Within a mean-field microkinetic model on optB88-vdW//rev-vdW-DF2 (worse than guessing on published processes), CoSi₂ growth by thermal ALD from cobalt N,N'-dimethylacetamidinate, Co(Me-amd)2, and then Si₃H₈ on silicon-terminated CoSi₂(111) (doses: 10 Pa for 2 s then 100 Pa for 10 s, with 5 s purges, Me-amd: N,N'-dimethylacetamidinate) (remark: this model missed its lab check; growth from the precursor alone may be false; the precursor already loosens a ligand as it lands; the model has no sink for the precursor's carbon, so any that stays limits growth; self-limited growth, with solid C favoured; the amount may depend on the film's assumed reach) is found to have a net Co growth per cycle at 200 °C of 11 atoms/nm² and a net Si growth per cycle at 200 °C of 22 atoms/nm². Within a mean-field microkinetic model on rev-vdW-DF2 (worse than guessing on published processes), thermal ALD of CoSi on Co/Si-terminated CoSi(100) using CoCl₂(tmeda) followed by SiH₃Cl (doses: 10 Pa for 2 s then 100 Pa for 10 s, with 5 s purges, tmeda: tetramethylethylenediamine) (remark: this model missed its lab check; growth from the precursor alone may be false; the precursor already loosens a ligand as it lands; the model has no sink for the precursor's carbon, so any that stays limits growth; some by-products' volatility is assumed; no growth of CoSi; that may be false, as this functional puts deposition too far uphill) is found to have a net Co growth per cycle at 100 °C of 0.0050 atoms/nm² and a net Si growth per cycle at 100 °C of 0.010 atoms/nm². Within a mean-field microkinetic model on RPBE//rev-vdW-DF2 (worse than guessing on published processes), thermal atomic layer deposition of Co on Co(0001) from CoCl₂ and H₂, with CoCl₂ dosed first (doses: 10 Pa for 2 s then 100 Pa for 10 s, with 5 s purges) (remark: this model missed its lab check; growth may be false or begin too cold, as the functionals may put it too far downhill; self-limited growth) is found to have a net Co growth per cycle at 400 °C of 0.59 atoms/nm².